First-principles data

DFT-HSE06 gives Cs2AgBiCl6 (P-3m1) a calculated least direct gap of 4.23 eV.